First-principles data

| formula | system | functional | remark | isotope shift of the harmonic wavenumber (³⁰Si in place of ²⁸Si at the defect's Si) [cm-1] |
|---|---|---|---|---|
| c-In2O3 | Si(In)-V(O) associate, charge +3, C1 symmetry, local vibrational mode: the highest of 4 | r²SCAN | its lab check passed, but had no case like this | -11.7 |